Computed values

LiSmO₂ (No. 62) | r2SCANh | mean atomic volume: 13.3 A^3/atom
Cr₂Ge (No. 59) | DFT (r2SCAN) | mean atomic volume: 15.0 A^3/atom
CaPtGa₂O₅ (No. 12) | DFT (r2SCAN) | formation energy per atom: -1.92 eV atom⁻¹
BaMnTaN₃ (No. 4) | DFT (r2SCAN) | theoretical density: 7.02 g/cm³ | signed distance to the hull of all other phases (positive above): -8 meV/atom | cohesive energy: 5.72 eV atom⁻¹